DFT (LDA) predicts that Nb2CN in Pm has a theoretical bandgap energy of 0.00 eV.